Calculations on a bismuth substitutional on silicon (Bi_Si) (next to 4 C) in tetragonal Si3C2Ge [I-4m2] (site fraction 1/15) with r2SCAN (remark: doubtful: it includes the strain energy of another functional's geometry) yield a ΔE_sub of 3.8 eV.
Calculations on a (001)-oriented tetragonal TiGeO4 surface [I41/a] (5.1 Å thin film) with PBEsol yield an electron affinity χ of 4.6 eV.
With PBEsol, we obtain for the (001) surface of rock-salt TiN [Fm-3m] (18.9 Å film) a γ_surf of 1.5 J/m^2.
Calculations on a (001)-oriented orthorhombic Hf2TiN3 surface [Immm] (14.0 Å thin film) with PBEsol yield a density of states within about 0.2 eV of the Fermi energy of 0.507 states/eV per atom.